DFT results

Task: estimate the DD-RSH-CAM result for Ar_i in Al3N4Y (space group Cm) (chemically ordered alloy) (remark: the guest may have taken a host atom's site; this charge state isn't settled).
Answer: d_min(Ar–Al), q = +3 2.75 Å and d_min(Ar–Al), q = -2 2.55 Å